Simulation summary

With transition-state theory on rev-vdW-DF2//r2SCAN+rVV10, we obtain for the reaction O-H* + SiMe2(nBu)(NMe2) → O-SiMe2(nBu)* + HNMe2 (SiMe2(nBu)(NMe2) = butyl(dimethylamino)dimethylsilane) on amorphous HfO2 with 6.7 OH/nm² (1.19 nm² surface unit cell, gas-phase pressure of 10 Pa) (remark: this method missed its lab check on sticking probabilities; one patch of a glass that a learned potential made) a log10 of the rate constant of the reverse reaction in s⁻¹ at 250 °C of -5.7 and a log10 of the reaction probability per surface collision at 250 °C of -8.3. Calculations on the removal of one surface atom as NF3(g) on TiN(100), bare before modification, with each of 5.6 N per nm² replaced by 3 F (periodic surface cell, 0.71 nm² in area) with r2SCAN+rVV10 (remark: not checked against measurements; a rebuilt layer, which a real surface needn't reach; an upper bound) yield an E_rem, lowest value among the sites found, any ligands sourced from the surface of 17.70 eV. Calculations on the P atom at the Cu/Ta2N coincidence interface with Cu(111) parallel to Ta-terminated trigonal Ta2N(0001) (0.72 nm² of interface per solute atom, surface cell ratio 13:9, relative rotation 13.9°, residual Ta2N strain -1.2% / -1.2%) with r²SCAN (remark: this method missed its lab check; an idealized interface, with no sites tried inside the Ta2N; the conductor would break within itself first) yield an effect of solute on work of separation, per solute atom, Rice-Wang (positive = cohesion-enhancing, negative = embrittling), Cu-side fracture surface carrying the solute of -0.08 eV and a ΔW_sep (solute on the Cu fracture surface) of -0.02 J/m². With r2SCAN ΔSCF on r2SCAN+rVV10 geometries, we obtain for an N atom (in C11H24HfN3; bonded to 2 C and Hf; N-C 1.43 to 1.44 Å, N-Hf 2.10 Å) of reacted HfCp(NMe2)3 (turned into C11H24HfN3 (with H from the slab, on O)) on hydroxylated monoclinic ZrO2(-111), with 4.5 bridging OH per nm² (coverage 0.75 per nm²) (remark: its lab check passed, but had no case like this; other products may be lower) a N 1s BE (vs. E_vac of the adsorbate-free surface, one-point calibration to experiment) of 402.02 eV.